HSE run on wurtzite GaN (space group No. 186), germanium atom occupying a gallium lattice site neighboring an oxygen atom occupying a nitrogen lattice site, ground-state structure at each charge state q (remark: not checked against measurements) finished: lowest principal value of the elastic dipole (positive if it expands the crystal) (charge 0) = 1.2 eV, middle principal value of the elastic dipole (positive if it expands the crystal) (charge 0) = 2.3 eV, highest principal value of the elastic dipole (positive if it expands the crystal) (charge 0) = 13.1 eV
r²SCAN run on zinc-blende Si0.5Ge0.5, interstitial boron atom, ordered alloy, ground-state structure in each charge state (remark: not checked against measurements) finished: lowest principal value of the elastic dipole (positive if it expands the crystal) (charge -1, Fermi level at the valence band top) = -7.1 eV, middle principal value of the elastic dipole (positive if it expands the crystal) (charge -1, Fermi level at the valence band top) = -5.2 eV, highest principal value of the elastic dipole (positive if it expands the crystal) (charge -1, Fermi level at the valence band top) = 16.9 eV